Computed values

At the r²SCAN, at 0 K, by one route level, Bi2FeCrO6 in P21 shows a spontaneous polarization P_s of 56.3 μC/cm2. In the lab, Bi2FeCrO6 (phase not stated) shows a spontaneous polarisation of 60 μC/cm² (film, along [001], 77 K).

At the r²SCAN+U, at 0 K, by one route level, orthorhombic BaPb₃Fe₂Nb₂O₁₂ in Pmn2₁ shows a spontaneous polarization P_s of 52.6 μC/cm2.

At the r²SCAN, at 0 K, by one route level, orthorhombic WSb₂O₆ in Pmn2₁ shows a spontaneous polarization P_s of 101.2 μC/cm2.

At the r²SCAN, at 0 K, by one route level, orthorhombic K₂BiTi₂NbO₉ in Pmm2 shows a spontaneous polarization P_s of 85.5 μC/cm2.

According to r²SCAN, at 0 K, by one route, hexagonal barium oxide in P6₃/mmc has a spontaneous polarization P_s of 0 μC/cm2.

At the r²SCAN+U, at 0 K, by one route level, rhombohedral Na₂TiMoO₆ in R3 shows a spontaneous polarization P_s of 63.8 μC/cm2.

At the r²SCAN, at 0 K, by one route level, LiNbO3-type MgTiO3 in R3c shows a spontaneous polarization P_s of 108.5 μC/cm2.

According to r²SCAN+U, at 0 K, by one route, rhombohedral MgMn₂F₆ in R3 has a spontaneous polarization P_s of 37.4 μC/cm2.

According to r²SCAN, at 0 K, by one route, tetragonal Pb₄HfTi₃O₁₂ in I4mm has a spontaneous polarization P_s of 95.4 μC/cm2.

According to r²SCAN+U, at 0 K, by one route, triclinic WMo₇O₂₄ in P1 has a spontaneous polarization P_s of 7.4 μC/cm2.

According to r²SCAN+U, at 0 K, by one route, LiMnF3 in P3c1 has a spontaneous polarization P_s of 56.6 μC/cm2.

At the r²SCAN, at 0 K, by one route level, monoclinic SrBiGaTiO₆ in Pm shows a spontaneous polarization P_s of 115.0 μC/cm2.

At the r²SCAN+rVV10, at 0 K, by one route level, trigonal InSbSi₂Se₆ in P-31c shows a spontaneous polarization P_s of 0 μC/cm2.

At the r²SCAN, at 0 K, by one route level, orthorhombic Bi₂MoO₆ shows a spontaneous polarization P_s of 82.9 μC/cm2.

At the r²SCAN+rVV10, at 0 K, by one route level, TlSe-type thallium indium diselenide shows a spontaneous polarization P_s of 0 μC/cm2.

According to r²SCAN+U, at 0 K, by one route, orthorhombic aluminium vanadate in Cmm2 has a spontaneous polarization P_s of 73.8 μC/cm2.

At the r²SCAN+U, at 0 K, by one route level, monoclinic bismuth ferrite in Cm shows a spontaneous polarization P_s of 150.8 μC/cm2. In the lab, BiFeO3 (phase not stated) shows a spontaneous polarisation of 100 μC/cm² (remanent, approximate).

At the r²SCAN, at 0 K, by one route level, tetragonal BaPb₁₄Ti₁₆SnO₄₈ in P4mm shows a spontaneous polarization P_s of 116.2 μC/cm2.

According to r²SCAN+U+rVV10, at 0 K, by one route, monoclinic LiCaMgFeO₄ in P2₁/m has a spontaneous polarization P_s of 0 μC/cm2.

At the r²SCAN+U, at 0 K, by one route level, Bi2FeScO6 in P21 shows a spontaneous polarization P_s of 80.4 μC/cm2.

According to r²SCAN, at 0 K, by one route, orthorhombic KBiTiVO₆ in Pma2 has a spontaneous polarization P_s of 128.9 μC/cm2.

According to r²SCAN+U, at 0 K, by one route, orthorhombic Li₂MnF₄ in Pmmn has a spontaneous polarization P_s of 0 μC/cm2.